clean (0001) facet of Ru, reaction [C6H15O3Si]* + Hf(NMe2)4 → NMe2* + [C6H15O3Si]Hf(NMe2)3* (Hf(NMe2)4 = tetrakis(dimethylamido)hafnium) at a full inhibitor layer of trimethoxy(propyl)silane (bound by Si(nPr)(OMe)3 → SiC6H15O3* + ½ H2; 1.9 per nm²), surface cell area 1.57 nm² | optB88-vdW//r2SCAN+rVV10 (remark: not checked against measurements; an unconfirmed saddle) | energy of the transition state with respect to the separated reactants: 1.07 eV | activation energy from the adsorbed state: 2.03 eV
amorphous In-Ga-Zn oxide (In:Ga:Zn = 2:2:1), O atom (bonded to 2 In, 1 Ga and 2 Zn at 1.97 to 2.60 Å), defect-free, quenched sample 3 | r2SCAN (remark: such values missed their lab check; a learned potential made the glass) | electric quadrupole coupling constant C_Q of the O-17 nucleus: -2.44 MHz | asymmetry parameter of the nuclear quadrupole interaction: 0.77
O_i defect in amorphous In-Ga-Zn oxide, cation ratio In:Ga:Zn = 2:1:2, at a site where it rests at charge 0 as a peroxide ion, with O bonded to Zn at 1.99 Å, Zn at 1.99 Å, and O bonded to Zn at 1.96 Å, In at 2.24 Å, Fermi level at the conduction band minimum, against ½O2 | HSE06 (relaxed in HSE06) (remark: a learned potential made the glass; not checked against measurements, and a related check on crystals missed; one site in one model; a lower form of another sort isn't counted; the glass itself moved as HSE06 relaxed it) | ΔEf (charge -1): 0.49 eV
regular O atom near the interface between a-Al2O3 and the bixbyite-structure In2O3(001) beneath it, 1.2 Å into the amorphous Al2O3 from interface 1, total charge +1, reaction: O-H → H on another O, sought towards the channel's middle | HISS (remark: one path at one site in one model; the products have a lower arrangement; not checked against measurements) | backward barrier: 0.18 eV | reaction energy: 1.12 eV
atomic Al adsorbed on Al/Ni-terminated NiAl(110) | rev-vdW-DF2 | shortest Al–Ni bond length between adsorbate and surface: 2.38 angstrom | minimum Al(ads)-Al(surf) bond distance: 2.82 angstrom
layer of atomic N on the Rh(111) surface, N coverage of 10.6 atoms/nm² | rev-vdW-DF2 (remark: this method missed its lab check on pure metals; metastable, as a structure with two adatoms bonded lies lower) | mean adsorption energy per N atom (N taken from gaseous NH3 minus 3/2 H2, negative if exothermic): 1.06 eV
clean (111) facet of Cu, RuO4 adsorbed on a full inhibitor layer of trichloro(propyl)silane (bound by Si(nPr)Cl3 → SiC3H7Cl2* + Cl*; 2.0 per nm²), surface cell area 1.48 nm² | r2SCAN+rVV10 (remark: it binds more strongly between the inhibitors) | shortest distance from the molecule's O to an inhibitor's Cl: 3.18 angstrom | Ru height of the precursor above the pristine layer's top heavy atom: 0.8 angstrom | Bader net charge of the adsorbate: -0.34 e
structurally rearranged NH2- and NH-functionalized amorphous Si3N4 with bromine in place of 0.9 NH2 groups per square nanometer, 1.16 nm² supercell | rev-vdW-DF2//r2SCAN+rVV10 (remark: one patch of a glass that a learned potential made) | ΔE_vac vs. the unmodified surface (referenced to the potential deep in the slab): 0.34 eV
atomic H adsorbed on bare θ-TaN(0001), ending in Ta, surface coverage 1.12 /nm² | RPBE (remark: the same calculation in r2SCAN+rVV10 missed its lab check; the surface is metastable, as it has a lower form) | adsorption energy E_ads (negative = exothermic): -3.48 eV | E(adsorbate/surface) − E(surface) − ½E(H2): -1.19 eV
low-density a-InGaZnO4 model with ρ = 5.53 g·cm⁻³, O atom (bonded to 3 Ga; 2.59 Å from the defect) at an O vacancy holding two H (charge +2; as one H on metal and a hydroxyl; the missing O was bonded to 1 In, 1 Ga and 1 Zn; nearest metals Zn at 1.9 Å, In at 2.1 Å, Ga at 2.7 Å, Zn at 3.4 Å and Zn at 3.4 Å) | r2SCAN (remark: not checked against measurements; a learned potential made the glass; without the cell's charged background, about 0.2 eV higher per unit of positive charge; with the core hole its sign may differ) | initial-state O 1s binding energy relative to the average for oxygen in the defect-free film: 0.54 eV | initial-state ΔBE(O 1s) vs. the same atom without the defect: 0.14 eV
the gas-phase reaction SeCl(OtBu) → SeCl + OtBu | a collision-limit estimate on PBE0-D3(BJ) (remark: not checked against measurements) | upper-limit estimate of log10(k∞ / s⁻¹) at T = 200 °C: -6.4 | upper-limit estimate of log10(k∞ / s⁻¹) at T = 300 °C: -2.1 | upper-limit estimate of log10(k∞ / s⁻¹) at T = 400 °C: 1.0
the reaction SiHI* → SiI* + H* on Co/Si-terminated CoSi(100) | harmonic transition-state theory on RPBE//rev-vdW-DF2 | log10 of the site-normalized backward rate constant in s⁻¹ at unit coverages, 300 °C: 12.6